Calculated properties

Si, O(i)–S(Si) center, net spin moment: 0 μB for charge +2, 1 μB for charge +1
functional: HISS
remark: such values missed their lab check
relaxation energy (charge +2, from the geometry of charge +1): 0.31 eV
Huang Rhys factor (charge +2, from the geometry of charge +1): 13
effective phonon energy (charge +2, along the +2/+1 configuration coordinate): 24 meV
relaxation energy (charge +1, from the geometry of charge +2): 0.26 eV
Huang Rhys factor (charge +1, from the geometry of charge +2): 12
effective phonon energy (charge +1, along the +2/+1 configuration coordinate): 22 meV

alpha-quartz SiO2 in P3_221, trigonal, V(O)–Zr(Si) center, μ_tot(q = +2) = 0 μB, μ_tot(q = +1) = 1 μB, q = +2 in a metastable atomic configuration
functional: HSE06
remark: one charge is never the lowest (negative U); such values missed their lab check
relaxation energy (charge +2, from the geometry of charge +1): 3.64 eV
relaxation energy (charge +1, from the geometry of charge +2): 1.54 eV

anatase TiO2 in I4_1/amd, tetragonal, point defect Zn(Ti), net spin moment: 2 μB for charge +2, 1 μB for charge +1
functional: HSE06
remark: the same atoms are lower as another defect; such values missed their lab check
relaxation energy (charge +2, from the geometry of charge +1): 0.80 eV
Huang Rhys factor (charge +2, from the geometry of charge +1): 17
effective phonon energy (charge +2, along the +2/+1 configuration coordinate): 40 meV
relaxation energy (charge +1, from the geometry of charge +2): 1.44 eV
Huang Rhys factor (charge +1, from the geometry of charge +2): 28
effective phonon energy (charge +1, along the +2/+1 configuration coordinate): 47 meV

ordered Hf0.5Zr0.5O2 in Pc, monoclinic, point defect Ag(Hf), μ_tot(q = +1) = 2 μB, μ_tot(q = 0) = 1 μB, q = 0 in a metastable atomic configuration
functional: r²SCAN
remark: the same atoms are lower as another defect; the spin is unsure; one charge would lose its carrier to a band; from an extrapolated curve; such values missed their lab check
relaxation energy (charge +1, from the geometry of charge 0): 0.53 eV
Huang Rhys factor (charge +1, from the geometry of charge 0): 15

monoclinic HfO2 in P2_1/c, monoclinic, V(O)–Mg(Hf) center, O site, CN = 3 (Hf), d_avg = 2.08 Å, M = 0 μB (q = 0), 1 μB (q = -1), metastable at q = 0
functional: DD-r2SCAN
remark: such values missed their lab check
relaxation energy (charge 0, from the geometry of charge -1): 1.26 eV
Huang Rhys factor (charge 0, from the geometry of charge -1): 39
effective phonon energy (charge 0, along the 0/-1 configuration coordinate): 27 meV
relaxation energy (charge -1, from the geometry of charge 0): 1.21 eV
Huang Rhys factor (charge -1, from the geometry of charge 0): 37
effective phonon energy (charge -1, along the 0/-1 configuration coordinate): 27 meV

zinc-blende SiGe in F-43m, B on Ge's site next to a vacancy of Ge, an ordered alloy, net spin 0 μB at charge -1 and 1 μB at charge -2, in a metastable form at charge -1
functional: HISS
remark: the same atoms are lower as another defect; the spin is unsure; the pair isn't bound at some charges; such values missed their lab check
relaxation energy (charge -1, from the geometry of charge -2): 0.23 eV
Huang Rhys factor (charge -1, from the geometry of charge -2): 9.2
effective phonon energy (charge -1, along the -1/-2 configuration coordinate): 25 meV
relaxation energy (charge -2, from the geometry of charge -1): 0.19 eV
Huang Rhys factor (charge -2, from the geometry of charge -1): 7.4
effective phonon energy (charge -2, along the -1/-2 configuration coordinate): 25 meV

C in Fd-3m, Tc on C's site, net spin 1 μB at charge 0 and 0 μB at charge -1
functional: HISS
remark: such values missed their lab check
relaxation energy (charge 0, from the geometry of charge -1): 0.03 eV
Huang Rhys factor (charge 0, from the geometry of charge -1): 0.31
effective phonon energy (charge 0, along the 0/-1 configuration coordinate): 90 meV
relaxation energy (charge -1, from the geometry of charge 0): 0.03 eV
Huang Rhys factor (charge -1, from the geometry of charge 0): 0.32
effective phonon energy (charge -1, along the 0/-1 configuration coordinate): 92 meV

4H-SiC in P63mc, Al on Si's site, on the hexagonal site of Si, net spin 1 μB at charge 0 and 0 μB at charge -1
functional: HISS
remark: from an extrapolated curve; such values missed their lab check
relaxation energy (charge 0, from the geometry of charge -1): 0.39 eV
Huang Rhys factor (charge 0, from the geometry of charge -1): 6.1

alpha-Al2O3 in R-3c, rhombohedral, point defect Mo(i), net spin moment: 3 μB for charge +3, 2 μB for charge +2
functional: HISS
remark: the same atoms are lower as another defect; such values missed their lab check
relaxation energy (charge +3, from the geometry of charge +2): 1.43 eV
Huang Rhys factor (charge +3, from the geometry of charge +2): 21
effective phonon energy (charge +3, along the +3/+2 configuration coordinate): 59 meV
relaxation energy (charge +2, from the geometry of charge +3): 1.47 eV
Huang Rhys factor (charge +2, from the geometry of charge +3): 21
effective phonon energy (charge +2, along the +3/+2 configuration coordinate): 62 meV

rutile GeO2 in P42/mnm, Hg on Ge's site, net spin 1 μB at charge +1 and 2 μB at charge 0
functional: r²SCAN
remark: one charge would lose its carrier to a band; from an extrapolated curve; such values missed their lab check
relaxation energy (charge +1, from the geometry of charge 0): 0.66 eV
Huang Rhys factor (charge +1, from the geometry of charge 0): 10

α-CaF2, point defect Y(Ca), μ_tot(q = 0) = 1 μB, μ_tot(q = -1) = 0 μB, q = -1 in a metastable atomic configuration
functional: r²SCAN
remark: one charge is never the lowest (negative U); one charge would lose its carrier to a band; from an extrapolated curve; such values missed their lab check
relaxation energy (charge -1, from the geometry of charge 0): 1.05 eV
Huang Rhys factor (charge -1, from the geometry of charge 0): 25

monoclinic ZrO2, point defect N(i), net spin moment: 1 μB for charge -2, 0 μB for charge -3
functional: HSE06
remark: one charge is never the lowest (negative U); such values missed their lab check
relaxation energy (charge -2, from the geometry of charge -3): 1.76 eV
Huang Rhys factor (charge -2, from the geometry of charge -3): 61
effective phonon energy (charge -2, along the -2/-3 configuration coordinate): 26 meV
relaxation energy (charge -3, from the geometry of charge -2): 1.72 eV
Huang Rhys factor (charge -3, from the geometry of charge -2): 58
effective phonon energy (charge -3, along the -2/-3 configuration coordinate): 27 meV

GaN, point defect Ta(i), net spin moment: 0 μB for charge +5, 1 μB for charge +4
functional: HSE06
remark: the same atoms are lower as another defect; an unsure charge correction; such values missed their lab check
relaxation energy (charge +5, from the geometry of charge +4): 0.71 eV
Huang Rhys factor (charge +5, from the geometry of charge +4): 23
effective phonon energy (charge +5, along the +5/+4 configuration coordinate): 26 meV
relaxation energy (charge +4, from the geometry of charge +5): 0.78 eV
Huang Rhys factor (charge +4, from the geometry of charge +5): 25
effective phonon energy (charge +4, along the +5/+4 configuration coordinate): 27 meV

AlN, V(Al)–Mg(Al) center, μ_tot(q = +2) = 2 μB, μ_tot(q = +1) = 1 μB, q = +1 in a metastable atomic configuration
functional: r²SCAN
remark: the same atoms are lower as another defect; one charge is never the lowest (negative U); such values missed their lab check
relaxation energy (charge +2, from the geometry of charge +1): 0.63 eV
Huang Rhys factor (charge +2, from the geometry of charge +1): 9.3
effective phonon energy (charge +2, along the +2/+1 configuration coordinate): 57 meV
relaxation energy (charge +1, from the geometry of charge +2): 0.65 eV
Huang Rhys factor (charge +1, from the geometry of charge +2): 9.6
effective phonon energy (charge +1, along the +2/+1 configuration coordinate): 57 meV

β-Si3N4, H(i)–H(i) center, μ_tot(q = -1) = 1 μB, μ_tot(q = -2) = 0 μB, q = -2 in a metastable atomic configuration
functional: HISS
remark: one charge is never the lowest (negative U); a lower electronic state was found; the pair isn't bound at some charges; such values missed their lab check
relaxation energy (charge -1, from the geometry of charge -2): 2.18 eV
Huang Rhys factor (charge -1, from the geometry of charge -2): 41
effective phonon energy (charge -1, along the -1/-2 configuration coordinate): 50 meV
relaxation energy (charge -2, from the geometry of charge -1): 1.60 eV
Huang Rhys factor (charge -2, from the geometry of charge -1): 27
effective phonon energy (charge -2, along the -1/-2 configuration coordinate): 55 meV

InGaZnO4 in P2/m, monoclinic, F(i)–Al(Ga) center, cation-ordered structure, total magnetic moment 2 μB for q = +1 and 1 μB for q = 0
functional: HISS
remark: the same atoms are lower as another defect; from an extrapolated curve; such values missed their lab check
relaxation energy (charge +1, from the geometry of charge 0): 1.31 eV
Huang Rhys factor (charge +1, from the geometry of charge 0): 41

sinoite (Si2N2O), point defect F(O), net spin moment: 0 μB for charge +1, 1 μB for charge 0
functional: r²SCAN
remark: one charge is never the lowest (negative U); such values missed their lab check
relaxation energy (charge +1, from the geometry of charge 0): 2.54 eV

GaP, point defect Cl(P), net spin moment: 0 μB for charge +2, 1 μB for charge +1
functional: r²SCAN
remark: one charge is never the lowest (negative U); such values missed their lab check
relaxation energy (charge +2, from the geometry of charge +1): 0.05 eV
Huang Rhys factor (charge +2, from the geometry of charge +1): 1.7
effective phonon energy (charge +2, along the +2/+1 configuration coordinate): 23 meV
relaxation energy (charge +1, from the geometry of charge +2): 0.05 eV
Huang Rhys factor (charge +1, from the geometry of charge +2): 1.7
effective phonon energy (charge +1, along the +2/+1 configuration coordinate): 23 meV

hexagonal La2O3 in P-3m1, Co on La's site, net spin 3 μB at charge -1 and 2 μB at charge -2, in a metastable form at charge -1
functional: r²SCAN
remark: it has rearranged away from the named sites; such values missed their lab check
relaxation energy (charge -1, from the geometry of charge -2): 1.03 eV
Huang Rhys factor (charge -1, from the geometry of charge -2): 29
effective phonon energy (charge -1, along the -1/-2 configuration coordinate): 30 meV
relaxation energy (charge -2, from the geometry of charge -1): 0.97 eV
Huang Rhys factor (charge -2, from the geometry of charge -1): 28
effective phonon energy (charge -2, along the -1/-2 configuration coordinate): 28 meV

bixbyite In2O3, H(i)–Mo(In) center, In site in a shell of 6 O, mean radius 2.19 Å, charge states +3 and +2 with net moments of 1 μB and 2 μB respectively
functional: HSE06
remark: the pair isn't bound at some charges; from an extrapolated curve; such values missed their lab check
relaxation energy (charge +2, from the geometry of charge +3): 1.07 eV
Huang Rhys factor (charge +2, from the geometry of charge +3): 24

zinc-blende GaAs in F-43m, Mo on Ga's site, net spin 1 μB at charge 0 and 0 μB at charge -1
functional: DD-r2SCAN
remark: the spin is unsure; such values missed their lab check
relaxation energy (charge 0, from the geometry of charge -1): 0.07 eV
Huang Rhys factor (charge 0, from the geometry of charge -1): 3.0
effective phonon energy (charge 0, along the 0/-1 configuration coordinate): 20 meV
relaxation energy (charge -1, from the geometry of charge 0): 0.07 eV
Huang Rhys factor (charge -1, from the geometry of charge 0): 3.0
effective phonon energy (charge -1, along the 0/-1 configuration coordinate): 21 meV

MgO, point defect N(O), net spin moment: 1 μB for charge +2, 2 μB for charge +1
functional: HISS
remark: one charge is never the lowest (negative U); a lower electronic state was found; from an extrapolated curve; such values missed their lab check
relaxation energy (charge +2, from the geometry of charge +1): 2.47 eV

Ge, point defect Ru(Ge)
functional: HSE06
remark: an unsure finite-size correction; unreliable, as a larger cell changes the relaxation energy greatly; this method missed its lab check on levels
relaxation energy (hole capture at charge -1): 0.22 eV

rutile SnO2 in P4_2/mnm, tetragonal, point defect Co(Sn), net spin moment: 2 μB for charge +1, 1 μB for charge 0
functional: DD-r2SCAN
remark: the spin is unsure; such values missed their lab check
relaxation energy (charge +1, from the geometry of charge 0): 0.52 eV
Huang Rhys factor (charge +1, from the geometry of charge 0): 11
effective phonon energy (charge +1, along the +1/0 configuration coordinate): 35 meV
relaxation energy (charge 0, from the geometry of charge +1): 0.55 eV
Huang Rhys factor (charge 0, from the geometry of charge +1): 11
effective phonon energy (charge 0, along the +1/0 configuration coordinate): 38 meV